Computed values

Q: What does r²SCAN give for Rb3TeF8 (I-42m)?
A: The mean Rb Bader volume is 27.1 Å3, the mean Te Bader volume is 9.8 Å3 and the mean F Bader volume is 15.1 Å3.

Q: What does r²SCAN give for Sn6FeSc2 (Cmmm)?
A: The mean Sc Bader volume is 13.2 Å3, the mean Fe Bader volume is 14.7 Å3 and the mean Sn Bader volume is 27.6 Å3.

Q: What does r²SCAN give for AmLaO4 (R-3m)?
A: The mean La Bader volume is 17.6 Å3, the mean Am Bader volume is 14.4 Å3 and the mean O Bader volume is 12.9 Å3.

Task: estimate the r²SCAN result for Sn4Cu (P4/mmm).
Answer: mean Cu Bader volume 15.3 Å3 and mean Sn Bader volume 27.3 Å3

Task: estimate the r²SCAN result for Ca2Cu2Ge (C2/c).
Answer: mean Ca Bader volume 14.3 Å3, mean Cu Bader volume 20.8 Å3 and mean Ge Bader volume 29.1 Å3

Q: What does r²SCAN give for Ga3PtSr3Ge2 (P-62m)?
A: The mean Sr Bader volume is 18.4 Å3, the mean Pt Bader volume is 28.2 Å3, the mean Ga Bader volume is 20.5 Å3 and the mean Ge Bader volume is 30.1 Å3.

Q: What does r²SCAN give for Co8MgLa3 (P3m1)?
A: The mean La Bader volume is 20.1 Å3, the mean Mg Bader volume is 6.3 Å3 and the mean Co Bader volume is 16.2 Å3.

Task: estimate the r²SCAN result for potassium hexafluoroplatinate(V) (R-3).
Answer: mean K Bader volume 19.0 Å3, mean Pt Bader volume 11.1 Å3 and mean F Bader volume 14.1 Å3